DFT results

Q: What does r²SCAN give for TaCoSi$_{2}$ in Cmcm, No. 63 (remark: the magnetic order is undecided)?
A: The magnetic moment is 0.05 Bohr magnetons per atom.

Q: What does r²SCAN give for Cu$_{4}$O in C2/m, No. 12?
A: The magnetic moment is 0.00 Bohr magnetons per atom.

Task: estimate the r²SCAN result for PrMn$_{2}$GeSi in I4mm, No. 107 (remark: 4f moments left out).
Answer: magnetic moment 0.00 Bohr magnetons per atom

Q: What does r2SCAN+rVV10 give for Ru$_{3}$Bi$_{5}$ in Cmce, No. 64?
A: The magnetic moment is 0.00 Bohr magnetons per atom.

Task: estimate the r²SCAN result for Cu2RuO3 in P1.
Answer: magnetic moment 0.01 Bohr magnetons per atom

Task: estimate the r²SCAN result for ordered Cs$_{0.25}$K$_{0.5}$Li$_{0.25}$Ge$_{0.5}$Si$_{0.5}$ in Cmcm, No. 63.
Answer: magnetic moment 0.00 Bohr magnetons per atom

Task: estimate the r2SCAN+U result for SrCu$_{2}$PdO$_{4}$ in Ama2, No. 40.
Answer: magnetic moment 0.00 Bohr magnetons per atom

Task: estimate the r²SCAN result for K$_{2}$SiB$_{6}$As in R$\bar{3}$m, No. 166.
Answer: magnetic moment 0.00 Bohr magnetons per atom

Task: estimate the r²SCAN result for Mg$_{2}$IrO$_{4}$ in Pbam, No. 55 (remark: the magnetic order is undecided).
Answer: magnetic moment 0.14 Bohr magnetons per atom

Q: What does r²SCAN give for VNi$_{5}$Si$_{3}$ in Pnma, No. 62?
A: The magnetic moment is 0.00 Bohr magnetons per atom.

Task: estimate the r²SCAN result for MnAl$_{2}$ in C2/c, No. 15.
Answer: magnetic moment 0.00 Bohr magnetons per atom

Task: estimate the r2SCAN+rVV10 result for Nb9VO25 in P4/n.
Answer: magnetic moment 0.00 Bohr magnetons per atom

Q: What does GGA-PBEsol give for vanadium(II) sulfide in Pnma, No. 62?
A: The magnetic moment is 0.00 Bohr magnetons per atom.

Task: estimate the r²SCAN result for ThPtSn in F-43m.
Answer: magnetic moment 0.00 Bohr magnetons per atom

Task: estimate the r²SCAN result for SrFe$_{6}$Sb in P$\bar{1}$, No. 2 (remark: the magnetic order is undecided).
Answer: magnetic moment 2.00 Bohr magnetons per atom

Task: estimate the r²SCAN result for VAl$_{3}$C$_{3}$ in P6$_{3}$/mmc, No. 194.
Answer: magnetic moment 0.00 Bohr magnetons per atom

Q: What does r²SCAN give for YFe$_{2}$OsB$_{2}$ in P6$_{4}$22, No. 181?
A: The magnetic moment is 0.00 Bohr magnetons per atom.

Q: What does r²SCAN give for coesite (silicon(IV) oxide)?
A: The magnetic moment is 0.00 Bohr magnetons per atom.

Q: What does r²SCAN give for MnCo3Ge in R3m?
A: The magnetic moment is 1.65 Bohr magnetons per atom.

Q: What does r²SCAN give for K$_{3}$Mg$_{4}$Ga$_{4}$(NO)F$_{24}$·H$_{2}$O in P1, No. 1?
A: The magnetic moment is 0.00 Bohr magnetons per atom.

Q: What does r²SCAN give for Cu2C in Cmmm?
A: The magnetic moment is 0.00 Bohr magnetons per atom.

Q: What does r²SCAN give for Fe$_{3}$CoAl$_{4}$ in I4/mmm, No. 139 (remark: the magnetic order is undecided)?
A: The magnetic moment is 0.41 Bohr magnetons per atom.

Q: What does r2SCAN+rVV10 give for PtGaTaTe$_{5}$ in C2/m, No. 12?
A: The magnetic moment is 0.00 Bohr magnetons per atom.

Task: estimate the r²SCAN result for Ga$_{4}$O$_{3}$ in P2$_{1}$/c, No. 14.
Answer: magnetic moment 0.00 Bohr magnetons per atom

Q: What does r2SCAN+U+rVV10 give for BiNi2TiO6 in P212121?
A: The magnetic moment is 0.30 Bohr magnetons per atom.

Q: What does r²SCAN give for La$_{2}$AgIn in Fm$\bar{3}$m, No. 225 (remark: the magnetic order is undecided)?
A: The magnetic moment is 0.08 Bohr magnetons per atom.

Task: estimate the r²SCAN result for Y$_{2}$IrO$_{5}$ in P$\bar{4}$m2, No. 115 (remark: the magnetic order is undecided).
Answer: magnetic moment 0.12 Bohr magnetons per atom

Q: What does HSE give for Cs$_{4}$MnAs$_{2}$S$_{8}$ in P$\bar{1}$, No. 2?
A: The magnetic moment is 0.00 Bohr magnetons per atom.

Q: What does r²SCAN give for GdAlO$_{2}$ in P4/mmm, No. 123 (remark: the magnetic order is undecided)?
A: The magnetic moment is 1.04 Bohr magnetons per atom.

Task: estimate the r²SCAN result for SrW$_{3}$ in Cmcm, No. 63 (remark: the magnetic order is undecided).
Answer: magnetic moment 0.00 Bohr magnetons per atom

Task: estimate the r2SCAN+rVV10 result for ZrRuF$_{8}$ in P2/m, No. 10.
Answer: magnetic moment 0.00 Bohr magnetons per atom

Task: estimate the r2SCANh result for α-Fe2O3 in R-3c.
Answer: magnetic moment 0.00 Bohr magnetons per atom
Experiment gives it a saturation moment per atom of 0.002 μB (α (hematite), in a saturating field, along perpendicular to [111], weak ferromagnetic moment of canted antiferromagnet).